When a (11-20)-oriented surface of TaW2MoN4 in P-6m2 (5.7-Å-thick slab) is calculated with r²SCAN+SOC (remark: doubtful: it includes the strain energy of another functional's geometry), the E_surf is 2.47 J m⁻².
When a (010)-oriented surface of AgBi2S3F in P21/m (7.9-Å-thick slab) is calculated with r²SCAN+D4 (remark: doubtful: it includes the strain energy of another functional's geometry), the E_surf is 0.48 J m⁻².
When the (010) surface of PdAg4Sn in C2/m (8.5 Å film) is calculated with mBEEF (remark: doubtful: it includes the strain energy of another functional's geometry), the E_surf is 0.76 J m⁻².
When the (11-20) surface of NbMoN2 in P63/mmc (5.8 Å film) is calculated with PBEsol, the E_surf is 2.74 J m⁻².
When a (100)-oriented surface of AlB5N6 in C2 (11.9-Å-thick slab) is calculated with PBEsol (remark: doubtful: the cell isn't fully relaxed), the E_surf is 2.42 J m⁻².
When the (10-10) surface of NiAs-type MgSe in P63/mmc (10.0 Å film) is calculated with WC (remark: doubtful: it includes the strain energy of another functional's geometry), the E_surf is 0.68 J m⁻².
We ran PBEsol on a (010)-oriented surface of CaH2F4 in Fddd (12.6-Å-thick slab) and found that its E_surf is 0.39 J m⁻².
We ran PBEsol on a (101)-oriented surface of Ti3Mo2Zn in P4/mmm (9.0-Å-thick slab) and found that its E_surf is 2.47 J m⁻².
We ran BLYP on a (100)-oriented surface of CuZrP2 in P4/nmm (3.6-Å-thick slab) (remark: doubtful: it includes the strain energy of another functional's geometry) and found that its E_surf is 0.93 J m⁻².
We ran PBEsol on a (001)-oriented surface of CaPd4Ge2 in P42/mnm (5.8-Å-thick slab) and found that its E_surf is 1.44 J m⁻².
We ran PBEsol on the (010) surface of La4AuBr5 in C2/m (8.1 Å film) and found that its E_surf is 0.58 J m⁻².
When a (110)-oriented surface of Y2ZnIn in P4/mmm (5.1-Å-thick slab) is calculated with HSE06 (remark: doubtful: it includes the strain energy of another functional's geometry), the E_surf is 1.12 J m⁻².
We ran MEAM (force field) on the (110) surface of CrNi4 in I4/m (3.9 Å film) and found that its E_surf is 2.24 J m⁻².
When a (100)-oriented surface of LaSeO3F in P-1 (9.2-Å-thick slab) is calculated with HSE06, the E_surf is 0.37 J m⁻².
We ran HSE06 on a (11-20)-oriented surface of InAl3As3Sb in P3m1 (4.2-Å-thick slab) and found that its E_surf is 0.49 J m⁻².
We ran PET-OMat-S (machine-learned potential) on a (110)-oriented surface of Sc2HfIn in P4/mmm (9.2-Å-thick slab) and found that its E_surf is 1.10 J m⁻².
When the (110) surface of V4WRu in P4/mmm (8.4 Å film) is calculated with PET-OMat-S (machine-learned potential), the E_surf is 2.76 J m⁻².
We ran PET-OMat-S (machine-learned potential) on a (110)-oriented surface of Mg4ZrZn5 in P4/mmm (9.1-Å-thick slab) and found that its E_surf is 0.79 J m⁻².
We ran PET-OMAD-S (machine-learned potential) on a (010)-oriented surface of Hg2Zn3Se3Te2 in Cm (6.3-Å-thick slab) and found that its E_surf is 0.27 J m⁻².
When a (001)-oriented surface of Zr2Nb in P4/nmm (11.3-Å-thick slab) is calculated with r²SCAN+SOC (remark: doubtful: it includes the strain energy of another functional's geometry), the E_surf is 1.51 J m⁻².
We ran WC on a (100)-oriented surface of Ba4LaO5 in I4 (8.5-Å-thick slab) (remark: doubtful: it includes the strain energy of another functional's geometry) and found that its E_surf is 0.90 J m⁻².
We ran r2SCAN on the (100) surface of PdAu4In in C2/m (13.0 Å film) and found that its E_surf is 1.03 J m⁻².
We ran HSE06 on a (10-10)-oriented surface of NaClF2 in R-3m (8.6-Å-thick slab) (remark: doubtful: it includes the strain energy of another functional's geometry) and found that its E_surf is 0.28 J m⁻².
When the (10-11) surface of LiCo6Ge6 in P6/mmm (3.7 Å film) is calculated with HSE06 (remark: doubtful: it includes the strain energy of another functional's geometry), the E_surf is 1.72 J m⁻².
We ran PBEsol on a (110)-oriented surface of YbAu2 in I4/mmm (10.3-Å-thick slab) and found that its E_surf is 0.87 J m⁻².
When a (001)-oriented surface of B19 WIr in Pmma (4.8-Å-thick slab) is calculated with r2SCAN, the E_surf is 2.59 J m⁻².
We ran HISS on a (100)-oriented surface of Hf4AlP in I422 (6.5-Å-thick slab) (remark: doubtful: it includes the strain energy of another functional's geometry) and found that its E_surf is 2.62 J m⁻².
We ran r²SCAN+SOC on a (001)-oriented surface of BaAsF in Cmcm (6.5-Å-thick slab) (remark: doubtful: it includes the strain energy of another functional's geometry) and found that its E_surf is 0.52 J m⁻².
When a (110)-oriented surface of TiTaW2 in F-43m (6.7-Å-thick slab) is calculated with r2SCAN, the E_surf is 2.80 J m⁻².
We ran rev-vdW-DF2 on the (110) surface of MgCN2 in I-42d (15.8 Å film) (remark: doubtful: it includes the strain energy of another functional's geometry) and found that its E_surf is 0.42 J m⁻².
When a (11-20)-oriented surface of AuGaS2 in R-3m (5.4-Å-thick slab) is calculated with HSE06 (remark: doubtful: the cell's symmetry or starting geometry may have kept it from a lower structure), the E_surf is 0.37 J m⁻².
We ran PBEsol on a (100)-oriented surface of BaAl2Te4 in P4/nbm (4.2-Å-thick slab) and found that its E_surf is 0.24 J m⁻².